| crystal | space group | method | imaginary part of the interband dielectric function at 0.5 eV | imaginary part of the interband dielectric function at 0.75 eV | imaginary part of the interband dielectric function at 1 eV | imaginary part of the interband dielectric function at 1.25 eV | imaginary part of the interband dielectric function at 1.5 eV | imaginary part of the interband dielectric function at 2 eV |
|---|---|---|---|---|---|---|---|---|
| Ca1 Pt2 Si4 | Pnma | r2SCAN | 48 | 29 | 23 | 20 | 20 | 20 |